ilmenite sodium bismuthate (R-3, rhombohedral) by SevenNet-0 (machine-learned potential) => enthalpy of formation -1.21 eV atom⁻¹
Bi1 Fe2 La1 O6 (R32, rhombohedral), spins ferromagnetic by PBE (remark: doubtful: it includes the strain energy of another functional's geometry) => enthalpy of formation -1.82 eV atom⁻¹
B2 TiZn (Pm-3m, cubic), started as Pmma by PBE => enthalpy of formation -0.19 eV atom⁻¹
Re1 S1 Se1 (R3m, rhombohedral) by r²SCAN (remark: doubtful: it includes the strain energy of another functional's geometry) => enthalpy of formation -0.23 eV atom⁻¹
Ga3 In1 Sb4 (Amm2, orthorhombic) by PET-OMat-S (machine-learned potential) => enthalpy of formation -0.12 eV atom⁻¹
Ge1 Sn1 (F-43m, cubic) by r²SCAN+rVV10 => enthalpy of formation 0.03 eV atom⁻¹
Al3 Co1 (P4/mmm, tetragonal) by r²SCAN => enthalpy of formation -0.23 eV atom⁻¹ [experimental value: Al3 Co1 (phase not stated): formation enthalpy -36.4 kcal/mol (298 K)]
Bi1 Ge2 K1 P4 (I-4, tetragonal) by PBE => enthalpy of formation 0.05 eV atom⁻¹